First-principles data

* LuScH2O2Se2 in Pm: MACE-MPA-0+D3(BJ) (machine-learned potential) mixing energy relative to LuHOSe and ScHOSe in the P21/m structure 4.556 meV/atom